Calculated properties

RPBE gives a Si dangling bond back-bonded to three Si atoms near the HfO2/Si(001) interface (0.7 Å into the Si from interface 2, the lower (001) face of Si against HfO2, total charge 0, reaction: Si-H + NH3 → Si-NH2 + H2) (remark: one path at one site in one model; an end point may not be fully relaxed; not checked against measurements) an energy of the initial state relative to the neutral passivated site alone and NH3 in the gas of 0.32 eV.